DFT results

PBEsol predicts that NiCu2Al (No. 10) (+2.4% biaxial strain in the (010) plane) has a unit-cell edge length a of 4.271 Å, a b-axis lattice constant of 2.641 Å, a c of 4.399 Å, a mass per unit volume of 7.352 g/cm³, an average nearest-neighbor distance of 2.511 Å and a shortest Cu–X distance (X in the first shell) of 2.511 Å.
r2SCAN gives InGaAs2 (No. 156) a calculated direct band gap of 0.174 eV. Experimentally, Ga0.5In0.5As (alloy, F-43m) has a band gap of 0.72 eV (polycrystal, 300 K, direct, n = 5e16 to 2.5e18 cm-3, photoconductivity).
PBE predicts that Lu2MoN2O2 (P-6m2) (at 2.5 GPa) has an atomic volume of 13.1 Å^3/atom.
PBEsol gives Li2InMg (No. 225) (at 2 GPa) a bulk modulus of 42 GPa.
vdW-DF-cx gives Mn2FeNi9 (No. 65) (remark: doubtful: it includes the strain energy of another functional's geometry) an enthalpy of formation of -0.08 eV atom⁻¹.
r2SCAN gives InGa3Al2As6 (Cm) an atomic volume of 23.7 Å^3/atom.
PET-OMat-S (machine-learned potential) predicts that manganese aluminum (No. 221) (on the lattice of MnFe) has a Hill shear modulus of 72.22 GPa, an E_VRH of 198.2 GPa, an elastic stiffness coefficient c11 of 276.9 GPa, an elastic stiffness coefficient c12 of 250.2 GPa, an elastic stiffness coefficient c44 of 181.6 GPa and a Poisson's ratio from the Hill-averaged bulk and shear moduli of 0.372.
PBEsol gives Li2TaNbO6 (C2) (+2.4% uniaxial strain along [010]) an orientationally averaged effective hole mass (harmonic average) of 1.450 m_e, an E_strain of 3.166 meV atom⁻¹ and an applied uniaxial stress (σ > 0 for tension) of 3.960 GPa.
r2SCAN gives Ag4AsF (No. 166) a DOS within ~0.2 eV of E_F of 0.158 states/eV per atom.
r2SCAN predicts that ZrScInC (No. 187) has a DOS within ~0.2 eV of E_F of 0.546 states/eV per atom.
rSCAN gives HfZrSe2Te2 (No. 164) (-1.5% biaxial strain in the (0001) plane) a DOS within ~0.2 eV of E_F of 0.221 states/eV per atom.
PBEsol gives B1 cadmium sulfide (+4.5% biaxial strain in the (001) plane, other dimensions held) an E_strain of 39.41 meV atom⁻¹ and an average in-plane stress (tensile positive) of 6.534 GPa.
PBE predicts that Sr3Cr2Ge2 (No. 57) has a unit-cell edge length a of 6.349 Å, a b-axis lattice constant of 8.710 Å and a c of 14.07 Å.
r2SCAN gives Mn6IrPt (P-6m2) a DOS at the Fermi level of 0.825 states/eV per atom.
PET-OMat-S (machine-learned potential) predicts that MnZnO2 (No. 26) (-3% biaxial strain in the (001) plane) has an atomic volume of 12.9 Å^3/atom.
PBEsol gives LiCaAgAl (No. 216) an atomic volume of 19.3 Å^3/atom.